the gas-phase dissociative ionization e⁻ + BMe2(NH2) → BMe2 + NH2⁺ + 2 e⁻ | B2GP-PLYP-D3(BJ)//ωB97X-D3(BJ) (remark: not checked against measurements) | thermochemical threshold at 0 K: 16.84 eV
nickel monoaluminide (NiAl) (space group Pm-3m, no. 221), S bound to the Al vacancy, S adjacent to 8 Ni and 6 Al, including the cost of creating the vacancy, H2S as S source with H2 as by-product, elemental reservoir for the removed Al | r²SCAN (remark: not checked against measurements) | solution energy without ZPE correction: 2.97 eV | zero-point-corrected energy of solution ΔE_sol: 2.85 eV
AlOF (amorphous), reaction Al(acac)2* + F* + Hacac(g) → Al(acac)3* + HF(g) at a top Al atom (originally bonded to 4 F and 2 O), 1.39 nm² supercell with the surface rebuilt | RPBE//r2SCAN+rVV10 (remark: not checked against measurements; a state may be metastable; crowded by its periodic images; one site of one small amorphous model) | reaction energy of the ligand's uptake: 1.57 eV
reaction Ni(EtCp)2(g) + Si2H6(g) → NiSi2(s) + 2 cyclo[C(CCH2)CHCHCHCH](g) + 6 H2(g) | r2SCAN+rVV10//rev-vdW-DF2 (remark: this method missed its lab check, putting depositions too far uphill) | reaction energy without zero-point or thermal corrections: 4.64 eV | Gibbs free energy of reaction at 200 °C and 1 bar partial pressure of each gas: 0.22 eV | Gibbs free energy of reaction at 300 °C and 1 bar partial pressure of each gas: -0.52 eV | Gibbs free energy of reaction at 400 °C and 1 bar partial pressure of each gas: -1.27 eV
disilicon dinitride oxide (Si2ON2) (space group Cmc21, no. 36), Ag at the Si position (Ag_{Si}), under the most favourable growth conditions for the dopant, Δμ_Ag = 0 eV and Δμ_Si = -1.69 eV relative to the elemental phases | r2SCAN with HSE06 band edges (remark: not converged with the cell's size; not checked against measurements) | formation energy at the VBM for charge state +1: 8.63 eV | formation energy at the VBM for charge state 0: 9.20 eV | formation energy at the VBM for charge state -1: 10.97 eV | formation energy at the VBM for charge state -2: 14.01 eV | defect formation energy E^f for a mid-gap Fermi level: 7.40 eV
amorphous 1:3:2 indium-gallium-zinc oxide, Zn atom (bonded to 4 O; 3.82 Å from the defect) at interstitial H (charge -1; as a hydroxyl; nearest metals Ga at 2.4 Å, Ga at 2.5 Å, Zn at 2.6 Å, Zn at 2.7 Å and In at 2.8 Å) | HSE06 on r2SCAN geometries (remark: such values missed their lab check; a learned potential made the glass; metals trap two of the electrons, and in HSE06 such forms are almost never as stable as charge +1) | ⁶⁷Zn quadrupolar coupling constant C_Q: 27.1 MHz
bare Cu(111) surface, reaction Hf(OiPr)4 → C12H27HfO4* + H* (by C-H scission; Hf(OiPr)4 = tetraisopropoxohafnium) at a full inhibitor layer of butanethiol (bound by BuSH → C4H9S* + ½ H2; 6.1 per nm²), less one molecule per cell,, cell footprint 1.48 nm² | r2SCAN+rVV10 (remark: an unconfirmed saddle) | QTAIM charge of the reacting C atom at the transition state: -0.17 e | QTAIM charge of the reacting H atom at the transition state: -0.08 e
niobium disilicide (NbSi2) (space group P6222, no. 180), site-exchange disorder, S_LRO = 0.50, versus 1 for the ordered crystal and 0 for random site occupancy | PBEsol (remark: the lattice partly rebuilt itself on relaxing; not fully relaxed) | ρ_calc: 5.40 g/cm³ | (V − V_perfect)/V_perfect at equal number of lattice sites (uncertainty ≥ 0.5 pp): 5.8 %
gaseous GeBr, name: bromogermylidyne radical | ωB97X-D3(BJ) | distance between the germanium and bromine atoms: 2.313 Å
substitutional S on Al sites at the (112)[1-10] symmetric tilt grain boundary of θ-phase CuAl2, Al substitutional site, 0.5 Å off the boundary plane, 1 solute/0.83 nm² | r²SCAN (remark: not checked against measurements; the solute relaxes over 1 Å off that site) | bulk-to-segregation-site energy difference for the solute, substitutional in bulk CuAl2 as reference (negative = exothermic segregation): -0.07 eV
4H-carborundum, Ag at the Si position (Ag_{Si}), Si_h site, net magnetic moment 2 μB when the charge is +1 and 3 μB when it is 0 | HSE06 (remark: such values missed their lab check) | lattice relaxation energy in charge state +1, starting from the relaxed structure of charge state 0: 0.20 eV | Huang–Rhys factor on the q = +1 potential energy surface, starting from the q = 0 structure: 2.9 | effective phonon energy at charge +1, +1/0 configuration coordinate: 51 meV | lattice relaxation energy in charge state 0, starting from the relaxed structure of charge state +1: 0.21 eV | Huang–Rhys factor on the q = 0 potential energy surface, starting from the q = +1 structure: 3.0 | effective phonon energy at charge 0, +1/0 configuration coordinate: 54 meV
C54 TiSi2 (space group Fddd), (111) top surface, current in that plane and perpendicular to [1-10], single crystal with fully diffuse surfaces, with a the shortest axis and c the longest | r2SCAN + a Boltzmann size-effect model (remark: not checked against measurements; its bulk resistivity comes from a calculation that missed its lab check) | line resistivity at 295 K (5 nm CD, aspect ratio 1): 36.0 micro-ohm cm | line resistivity at 295 K (10 nm CD, aspect ratio 1): 23.6 micro-ohm cm | line resistivity at 295 K (20 nm CD, aspect ratio 1): 17.4 micro-ohm cm
the gas-phase ion-pair formation e⁻ + Ga(O)Me → GaMe⁺ + O⁻ + e⁻ | CCSD(T)//ωB97X-D3(BJ) (remark: not checked against measurements) | thermochemical threshold at 0 K: 10.94 eV
dissociation step *CCHCO → *CHC + *CO on the (0001) facet of Co | optB88-vdW//rev-vdW-DF2 (remark: the same calculation in rev-vdW-DF2 missed its lab check) | activation energy (Ea) relative to the adsorbed reactant state: 0.57 eV
Zr-alloyed SrTiO3 perovskite with 1 Zr on the Ti sublattice per 4 formula units, (111) film at 0% biaxial strain, space group P1, pseudocubic axes a ≤ b ≤ c, single domain at 0 K and fixed strain | PBEsol (remark: the same calculation in r2SCAN+rVV10 missed its lab check; for one orientation of the dopants; seems to include a switch that may be irreversible; the cell is polar, so this may be a frozen ferroelectric's response; omits the quantum motion that keeps real SrTiO3 non-polar) | ΔD/(ε0 ΔE) normal to the film between E = ±1 MV/cm: 179 | polarisation response to a 1 MV/cm field normal to the film, in the less polarisable sense: 5.72 μC/cm2 | stored energy density U (E = 1 MV/cm, out of plane, stiffer polarity): 2.77 J/cm³
CH3CHCH(ads) → CH3CCH(ads) + H(ads) on the Mo(321) surface | optB88-vdW//rev-vdW-DF2 (remark: not checked against measurements) | reaction energy with each species adsorbed separately: -1.09 eV